DFT results

| Formula | Space group | System | Method | Remark | Theoretical widest gap near the Fermi level [eV] |
|---|---|---|---|---|---|
| Al8PAs7 | R3 | neutral P interstitial, 64-atom cell | DFT-LDA | doubtful | 0.233 |